Within rev-vdW-DF2, MoCrTe₄ in P-6m2, #187 (+2.25% shear, axes [11-20] and [1-100]) is found to have a net magnetic moment of 0.34 μB/atom.

Within revPBE, Rh₃Cu₃Ni₂ in R-3m, #166 is found to have a net magnetic moment of 0.32 μB/atom.